At the DD-RSH-CAM level, a Ge-on-Se substitution in ZnSe (zinc(II) selenide) shows a distance from the Ge atom to its nearest neighbour, Zn (charge +2) of 2.45 Å, a displacement of the Ge atom from the lattice site (charge +2) of 1.54 Å, a distance from the Ge atom to its nearest neighbour, Zn (charge 0) of 2.42 Å, a displacement of the Ge atom from the lattice site (charge 0) of 0.10 Å, a distance from the Ge atom to its nearest neighbour, Zn (charge -1) of 2.36 Å and a displacement of the Ge atom from the lattice site (charge -1) of 0.12 Å.